[N12] wurtz-stannite AgCd₂GaS₄, Ti_Ga, sublattice concentration 1/4: total spin magnetic moment of the cell = 0.928 Bohr magnetons, largest on-site spin moment = 0.740 Bohr magnetons
[HSE06] (001)-oriented KNO₂ surface (P2₁/c), d_slab = 16.8 Å: mean distance to the closest neighbouring atom = 1.625 Å, extent of the slab's atomic coordinates along the surface normal = 15.41 Å, minimum nearest-neighbour distance = 1.235 Å
[GW (G0W0 from r2SCAN)] CdS (P4₂/mnm): calculated minimum direct band gap = 2.339 eV [experimental value: CdS (wurtzite, P63mc): band gap 2.42 eV (at Γ)]
[r2SCAN+D3(BJ)] (010)-oriented MgCdZnSe₃ surface (Imm2), d_slab = 8.3 Å: electron affinity χ = 3.75 eV
[r2SCAN] (10-10)-oriented CaPd₂NiGa₄ surface (R-3m), d_slab = 6.0 Å: calculated energy gap = 0.00 eV
[HSE06] RbKAgP (Amm2), Ag_Rb[0], 32-site supercell, all Δμ = 0 relative to the elemental phases (remark: doubtful: it includes the strain energy of another functional's geometry): defect formation enthalpy ΔHf = 1.11 eV
[r2SCAN] Ti₃In (Pm-3m), Au_In, sublattice concentration 1/8: D(E) averaged from about 0.4 eV below to about 0.4 eV above EF = 1.220 states/eV per atom
[SevenNet-0 (machine-learned potential)] BaLa₂RuO₆ (R-3), Lu_La, sublattice concentration 1/8: substitution energy E_sub = -0.20 eV
[HSE03] MgNi3F8 (R-3m), sheet, 2 layers: electron affinity χ = 3.68 eV
[HSE06] ilmenite-type ZnSnO₃, Hf_Zn, sublattice concentration 1/8: a = 5.342 Å, length of lattice vector c = 14.35 Å, average nearest-neighbor distance at the 6-coordinate dopant site = 2.096 Å, relative change in volume per atom = 3.531 %
[MVS] AsP3 (Cm), sheet, 1 layer (remark: doubtful): ionization potential (IP) = 6.47 eV
[r2SCAN] Cu₂CdSnTe₄ (I-42m), Ca_Cd, sublattice concentration 1/4: substitution energy E_sub = -1.79 eV
[r2SCAN+SOC] WIr2In (P4/mmm), Pb substituting for In, 1 in 8: D(E) averaged from about 0.4 eV below to about 0.4 eV above EF = 0.473 states/eV per atom
[r2SCAN] Ru₂Ni₃Cu₂ (R3m), Ag_Cu (next to 6 Cu and 6 Ni), 25% Ag doping: D(E) averaged from about 0.4 eV below to about 0.4 eV above EF = 1.022 states/eV per atom, spin polarization near EF = -37.64 %, largest on-site spin moment = 0.753 Bohr magnetons
[HSE06] (001)-oriented PtSbAs surface (P2₁3), d_slab = 12.4 Å: electron affinity χ = 4.79 eV
[r2SCAN+SOC] (110)-oriented RuPt₅ surface (P4/mmm), d_slab = 7.7 Å: work function = 5.54 eV
[r2SCAN] ordered Sc₀.₂₅In₀.₂₅Al₀.₅N (Pmm2), V_Al[0] (site 1 of 2), simulation box of 32 atoms: average nearest-neighbor outward relaxation at the defect site = 0.155 Å, maximum displacement of a host atom from its unrelaxed position = 0.173 Å
[r2SCAN+rVV10] (11-20)-oriented HfTi₂SiC₄ surface (P3m1), d_slab = 5.0 Å: electron affinity χ = 3.36 eV
[PBEsol] Cs₃Rb₂CuBiSb (R3m): calculated energy gap = 0.73 eV
[OFR2] ZrIrGa₅ (P4/mmm): D(E) averaged from about 0.4 eV below to about 0.4 eV above EF = 0.366 states/eV per atom
[r2SCAN0] ordered AlTa₀.₅Nb₀.₅O₄ (Cm), V_O[0] (site 7 of 8), simulation box of 36 atoms: calculated widest DOS gap near the Fermi level EF = 3.597 eV, calculated occupied-unoccupied gap = 2.708 eV
[EAM (force field)] Ti6Ta2Mo (P-3) (remark: doubtful): shear modulus (VRH average) = 44.17 GPa, VRH-averaged elastic modulus E = 118.8 GPa, elastic stiffness coefficient c11 = 212.7 GPa, elastic stiffness coefficient c12 = 91.13 GPa, elastic stiffness coefficient c13 = 72.25 GPa, elastic stiffness coefficient c33 = 253.4 GPa
[r2SCAN] (0001)-oriented YbAl₂Ge₂ surface (P-3m1), d_slab = 6.7 Å (remark: 4f levels left out): electron affinity χ = 3.94 eV
[HSE06] (11-20)-oriented Co₂AgAl surface (P3m1), d_slab = 6.7 Å: calculated energy gap = 0.00 eV